## Co2NiSi6 [I4/mmm], +1% biaxial strain in the (100) plane
PET-OMat-S (machine-learned potential) results
volume: 13.0 Å³ per atom